Compound & Space group & System & Method & Remark & Result & experimental value \\
\hline
KPbP & #74 & - & DFT (r2SCAN) & - & ρ 5.500 g/cm3; mean nearest-neighbour (NN) spacing 3.190 Å; unit cell dimension a 6.178 Å; b-axis length 6.414 Å; unit cell dimension c 8.450 Å; average distance d_avg from Pb to the 6 nearest atoms 3.076 Å & - \\
3C-carborundum & - & tin on the silicon site (Sn_Si), site fraction 1/16 & HSE06@PBE & - & computed maximum gap around the Fermi energy 2.288 eV; computed HOMO-LUMO energy gap ΔE_HL 2.288 eV & undoped SiC (3C, F-43m): band gap 2.36 eV (approximate) \\
ordered Ge0.5Si0.5O2(0 0 1) surface & #4 & 7.1-Å-thick slab & DFT-PBE & - & specific surface energy 1.5 J/m² & - \\
ZrGeSi & #22 & - & DFT-PBEsol & - & unit cell dimension a 5.132 Å; b-axis length 8.747 Å; unit cell dimension c 9.042 Å; ρ 6.283 g/cm3; mean nearest-neighbour (NN) spacing 2.683 Å; average distance d_avg from Zr to the 10 nearest atoms 2.852 Å & - \\
ordered Cs0.5Rb0.5Cl & #123 & - & vdW-DF-cx & - & volume per atom 31 Å3/atom & - \\
ordered AlSe0.5S0.5 & #160 & freestanding sheet, layer count 1 & PBE0@PBE & doubtful & EA 3.4 eV & - \\
PtSTe & #156 & bismuth on the tellurium site (Bi_Te), site fraction 1/9 & DFT (LDA) & - & electronic DOS in a window of about ±0.4 eV centered on the Fermi energy 0.268 states/eV per atom & - \\
ordered Si0.5Sn0.5 & #166 & - & DFT-PBE & - & electronic DOS in a window of about ±0.4 eV centered on the Fermi energy 0.238 states/eV per atom & - \\
InGaAlP3 & P3m1 & Zn substituting for Al (site 1 of 2), 1 in 6 & SevenNet-l3i5 (machine-learned potential) & - & substitution energy E_sub 0.9 eV & - \\
WMoS2Te2 & #6 & freestanding sheet, layer count 1 & PBE+D3(BJ) & - & formation energy -0.4 eV atom⁻¹ & - \\
BaSrHfTiO6 & #216 & - & DFT-PBE & - & volume per atom 14 Å3/atom & - \\
zinc tin trioxide & #12 & - & DFT-PBE & - & formation energy -1.5 eV atom⁻¹ & - \\